DFT results

- C (space group Fd-3m), interstitial F, charge -1, no free-carrier scattering, 1e20 defects/cm³: r2SCAN + T-matrix and Boltzmann transport (remark: this method missed its lab check on dopants that give free carriers; may not be converged in the phonon mesh; rough, as an atom is too loosely held to be harmonic) lattice thermal conductivity at 300 K with a boundary scattering length of 20 nm 64.7 W/m-K, lattice thermal conductivity at 300 K with a boundary scattering length of 100 nm 195 W/m-K, lattice thermal conductivity at 300 K with a boundary scattering length of 1000 nm 506 W/m-K
- ZnInGaO₄ (space group R3m), Ba(In) center, ordered host, 1×10²⁰ defects per cm³ in charge state -1, excluding free-carrier scattering: HSE06 (partly with r2SCAN force constants) + T-matrix and Boltzmann transport (remark: the same calculation in r2SCAN missed its lab check on dopants that give free carriers; the defect's scattering is probably a little low; the real, disordered material conducts heat much less well) lattice thermal conductivity perpendicular to the c axis at 300 K 22.2 W/m-K, lattice thermal conductivity along the c axis at 300 K 14.9 W/m-K